r2SCAN on HSE06 geometries run on diamond cubic Si (Fd-3m), Zn on Si's site next to a vacancy of Si, charge -2, spin 1, about C3v symmetry finished: net spin on all the Si atoms = 1.99 electrons, net spin on all the Zn atoms = 0.01 electrons